NbMo₂Pt₄Al₄ (space group No. 8), neutral platinum monovacancy (next to 2 Al, 2 Mo, 2 Nb and 6 Pt), 33-atom host supercell | DFT-PBEsol (remark: doubtful: the average over energy may be far from the value at the Fermi level itself, and can even change the other way) | near-Fermi-level density of states (DOS, window half-width ≈ 0.4 eV): 0.677 states/eV per atom
YPd₃AuB (space group No. 162), neutral boron monovacancy, 36-atom supercell, elemental reference states | DFT-PBEsol | defect formation enthalpy ΔHf: 0.43 eV
NaCaClBr₂(100) slab (space group No. 63), 4.1-Å-thick slab | hybrid DFT (HSE06) | surface energy: 0.20 J m⁻²
LiLaRhSi₂ (space group No. 22) | DFT (r2SCAN) | near-Fermi-level density of states (DOS, window half-width ≈ 0.4 eV): 0.550 states/eV per atom | Voigt–Reuss–Hill shear modulus: 54.12 GPa | Young's modulus E in the Hill approximation: 138.5 GPa | Poisson's ratio (Voigt–Reuss–Hill average): 0.280 | isotropic aggregate VP: 5.586 km/s | polycrystalline shear wave velocity: 3.089 km/s
Be₆SeS₅ (space group No. 157) | sX-LDA (remark: doubtful: it includes the strain energy of another functional's geometry) | enthalpy of mixing ΔH_mix from the P3̄m1 end members BeSe and BeS: 3.452 meV atom⁻¹
Al₂BP₂As (space group No. 119) | PET-MAD-S 1.6+D3(BJ) (machine-learned potential) | bulk elastic modulus: 97 GPa
Sc₃TeSe (space group No. 11) | DFT-PBEsol | near-Fermi-level density of states (DOS, window half-width ≈ 0.2 eV): 0.941 states/eV per atom
In₂Ga₃As₃Sb₂ (space group No. 44) | DFT-PBEsol | Voigt–Reuss–Hill shear modulus: 29.80 GPa | Young's modulus E in the Hill approximation: 75.76 GPa | Poisson's ratio (Voigt–Reuss–Hill average): 0.271 | empirical Vickers hardness estimate: 4.499 GPa | isotropic aggregate VP: 4.133 km/s | polycrystalline shear wave velocity: 2.315 km/s
SrCaNF(112̄0) slab (space group No. 160), 9.0-Å-thick slab | sX-LDA | computed lowest direct band-gap energy E_dir: 1.027 eV
SnSi₇Ge₈ (space group No. 156), neutral oxygen in an interstitial position, 32-atom supercell, elemental reference states | hybrid DFT (HSE06) (remark: doubtful: it includes the strain energy of another functional's geometry) | defect formation enthalpy ΔHf: -2.07 eV
BaSI(010) slab (space group No. 12), 9.5-Å-thick slab | DFT-PBEsol | electron affinity (EA): 2.99 eV
K₂CaSn₂S₄(010) slab (space group No. 12), 6.0-Å-thick slab | DFT (r2SCAN) | surface energy: 0.39 J m⁻²
NbCoSi (space group No. 166) | hybrid DFT (HSE06) | computed energy gap: 0.51 eV
CsNa₂As (space group No. 59), cadmium on the sodium site, 1 out of 16 | r²SCAN+D3(BJ)-ATM (remark: doubtful: the moment doesn't fit the electron count, so bands are partly filled on this k-mesh) | total spin moment ms of the cell: 0.750 μB | maximum local spin moment: 0.103 μB
Ga₂SSeTe(010) slab (space group No. 8), 7.8-Å-thick slab | HISS | electron affinity (EA): 3.56 eV
Ba₃MgAg₂ (space group No. 123), platinum on the silver site, 1 out of 8 | PET-MAD-S 1.6 (machine-learned potential) | substitution energy E_sub: -1.18 eV
PtZn (space group No. 59) | DFT (r2SCAN) | a-axis lattice constant: 2.792 angstrom | lattice parameter b: 3.882 angstrom | c-axis lattice parameter: 5.362 angstrom | mass density: 14.89 g/cc | average distance from each atom to its closest neighbor: 2.607 angstrom | avg. distance from Zn to its 12 NNs: 2.733 angstrom
RhNiAl₂ (space group No. 123) | DFT (LDA) | near-Fermi-level density of states (DOS, window half-width ≈ 0.4 eV): 0.490 states/eV per atom
YInO₃ (space group No. 185), lithium on the indium site, 1 out of 6 | DFT (r2SCAN) | total spin moment ms of the cell: 2 μB | maximum local spin moment: 0.639 μB
Cd₃HgZn₂Te₆ (space group No. 6) | DFT-PBEsol | computed widest band gap in the vicinity of the Fermi level: 0.413 eV | computed ε(lowest unoccupied) − ε(highest occupied): 0.413 eV
Nb₄ZnAlC₂ (space group No. 187), tantalum on the niobium site (site 1 of 2), 1 out of 16 | HSE12s | near-Fermi-level density of states (DOS, window half-width ≈ 0.4 eV): 0.366 states/eV per atom
Fe2AgS3 (space group Cmce) | DFT (r2SCAN) | near-Fermi-level density of states (DOS, window half-width ≈ 0.4 eV): 0.706 states/eV per atom
Au8CdCu5Zn2 (space group Cm), far pair | hybrid DFT (HSE06) | near-Fermi-level density of states (DOS, window half-width ≈ 0.4 eV): 0.229 states/eV per atom
CoNi₂(001) slab (space group No. 71), 7.3-Å-thick slab | HISS (remark: doubtful: the cells may be in different spin or electronic states, so their differences needn't come from the stated change) | net magnetization: 1.25 Bohr magnetons per atom
Ca₂ZnGa₄Al₃ (space group No. 21), indium on the gallium site (site 2 of 3), 1 out of 12 | DFT (r2SCAN) | near-Fermi-level density of states (DOS, window half-width ≈ 0.4 eV): 0.208 states/eV per atom
Na₄TiO₄ (space group No. 2), neutral oxygen monovacancy (site 2 of 4), 36-atom supercell, elemental reference states | hybrid DFT (HSE06) (remark: doubtful: it includes the strain energy of another functional's geometry) | defect formation enthalpy ΔHf: 5.73 eV
Sr₆IrRhC₆P₄N₂ (space group No. 6) | r²SCAN+rVV10 | V/N: 21.2 Å³/atom
TiNi4 (space group I4/m), (110) surface, 7.9 Å film | DFT-PBEsol | computed energy gap: 0.00 eV
LiPoO₂Br(010) slab (space group No. 11), 6.1-Å-thick slab | hybrid DFT (HSE06) | VBM depth below vacuum: 6.88 eV
Zr3TiCo2Ge2 (space group Pm) | DFT-PBEsol (remark: doubtful: the cell and its end members may not have kept one structure) | enthalpy of mixing ΔH_mix from the Pmc21 end members Zr₂CoGe and Ti₂CoGe: 11.16 meV atom⁻¹
Au₅Ga₂Sn₂ (space group No. 2) | PET-MAD-S 1.6 (machine-learned potential) | enthalpy of formation: -0.13 eV/atom
Sr₂Y₂O₅ (space group No. 12) | DFT (r2SCAN) (remark: doubtful: two programs disagree under PBEsol) | a-axis lattice constant: 12.09 angstrom